monoclinic Al5Cd7Mn2 in C2 by DFT-r2SCAN (remark: doubtful: the cell and its end members may not have kept one structure) => energy relative to the composition-weighted average of MnAl6 and MnCd6 in their Cmcm forms 120.3 meV atom⁻¹